TiCl3* on γ-TiAl(110) with Al termination by rev-vdW-DF2 → d_min(Ti_ads-Ti_surf) 2.67 Å, shortest interfacial Ti–Al bond, adsorbate Ti to surface Al 2.84 Å, shortest interfacial Cl–Al bond, adsorbate Cl to surface Al 2.37 Å, longest Ti–Cl bond in the adsorbed species 2.43 Å
body-centred cubic Mo(110) / O / body-centred cubic Mo(110) stack with O at 7.1 × 10¹⁴ cm⁻², layers listed bottom to top, close-packed directions aligned by r2SCAN + Landauer transport (remark: this method missed its lab check on sharp joins of pure metals; an idealized interface; a lower structure may exist) → Sharvin-corrected specific resistance 0.956 fΩ m², mean electron reflectivity 52.5 %, conductance per area from the Landauer formula 0.5496 ×10¹⁵ S/m²